DFT results

crystal  space group  theory  E_form [eV atom⁻¹]
Hf1 Re1  Pm-3m, no. 221  DFT (r2SCAN)  -0.34